{"formula": "Ba₆Pt₂Cu", "sg": "No. 12", "xc": "r²SCAN+rVV10", "elastic constant (C11) [GPa]": 17.8, "elastic constant (C12) [GPa]": 10.8, "elastic constant (C13) [GPa]": 10.7, "elastic constant (C22) [GPa]": 30.0, "elastic constant (C23) [GPa]": 7.7, "elastic constant (C33) [GPa]": 20.7}